{"compound": "SnTiSSe3", "space_group": "Pm, No. 6", "method": "GGA-PBE", "calculated energy gap [eV]": 0.00}